First-principles data

[r²SCANh] IrVO5 [C2/c, #15]: net spin moment = 0.0 μB/atom
[r²SCAN] RhCuGa2 [Cmme]: density = 9.46 g/cm³, decomposition energy ΔE_d (compound minus competing phases) = -17 meV per atom, E_coh = 4.23 eV/atom, DOS at E_F = 0.11 per eV per atom
[r²SCAN+U+rVV10] Cs2NaMoCl6 double perovskite [Fm-3m]: ΔE_f = -2.0 eV/atom
[r²SCAN+rVV10] Mg2Al2Te2S3 [P-3m1]: net spin moment = 0.0 μB/atom
[r²SCAN+rVV10] LuGaO3 [P63cm, #185]: density = 8.31 g/cm³, decomposition energy ΔE_d (compound minus competing phases) = 13 meV per atom, E_coh = 6.29 eV/atom; vs measured: LuGaO3 (phase not stated): density = 8.8 g/cm³
[r²SCAN] (101) TaCo4Al3 surface [I4/mmm, #139]: E_surf = 2.7 J/m²
[HSE06] Cu3ScSe3 [R-3, #148]: calculated direct gap E_g^dir = 1.83 eV
[r²SCAN] Tb4Ru3Cu [P4/mmm, #123]: K_0 = 110 GPa